Computed values

Formula	System	Method	WBI(B–F)	B–oxo Wiberg bond index
aqueous [BOF3]²⁻	tetrahedral, singlet	ωB97M-V/SMD//B3LYP-D4 with no outer waters	0.61	1.22